- TlCaMnBr5 (C2/c): r²SCAN+U+rVV10 hole mass (at 8° from the normal to the bc plane) 2.6 m_e, hole mass (along b) 6.6 m_e, hole mass (at 8° from c) 18 m_e
- TlAgScCl₆ (C2): r²SCAN+rVV10 theoretical band gap 0.5 eV
- Hg₃UCl₆ (C2/c): r²SCAN+rVV10 volume 31 Å³/atom
- Nb12Ga3Ge (Pmmm): DFT-r2SCAN mean Bader basin volume (Nb) 16.9 Å³, mean Bader basin volume (Ga) 17.6 Å³, mean Bader basin volume (Ge) 19.1 Å³